compound; symmetry; functional; result
Mg₈InGa₅ intermetallic; I4̄; DFT (r2SCAN); enthalpy of formation -0.04 eV/atom
BaCr(AsO₄)₂; C2/m; r2SCAN+U shifted to the HSE06 gap; "n(589 nm) at 13° from c 1.92; principal refractive index at 589 nm (14° from b) 1.94; refractive index n for 589 nm light polarised nearly normal to the b–c plane 2.23"
Mn3VSb2(PO4)6; R3; r2SCAN+U; electron effective mass m* 14.00 m_e
OsC₃O₃Cl₂; C2/m; r2SCAN+rVV10; VB1–VB2 splitting 0.05 eV
Hf₂RhAu intermetallic; P4/mmm; DFT (r2SCAN); resistivity–mean free path product along the worst axis 17.1 ×10⁻¹⁶ Ω m²
KPb₂SbCl₈; P2/m; r2SCAN+rVV10; enthalpy of formation -1.42 eV/atom
Gd3NbO7; Cmcm; DFT (r2SCAN); "valence band edge splitting ΔE_v between spin channels 0.35 eV; onset of opposite-spin states above the bottom of the conduction band 0.10 eV"
GaSb₂O₆; P4₂/mnm; DFT (r2SCAN); "N_4s(E_F) of Ga in states/(eV·Ga atom) 0.022; N_4p(E_F) of Ga in states/(eV·Ga atom) 0.032; N_5s(E_F) of Sb in states/(eV·Sb atom) 0.31; N_5p(E_F) of Sb in states/(eV·Sb atom) 0.025; N_2p(E_F) of O in states/(eV·O atom) 0.11"